First-principles data

HSE06 predicts that H_i near the SiO2/Si-strained Si0.5Ge0.5(001) interface (d = 1.8 Å from interface 1 into a-SiO2, bonding: 1 Si (q = +1), 1 Si (q = -1)) (remark: one site in one model; one charge is only metastable; this method missed its lab check) has an E(q = 0, geometry of q = +1) − E(q = 0, relaxed geometry) of 0.33 eV and a ΔQ (+1/0) of 4.3 amu^½ Å.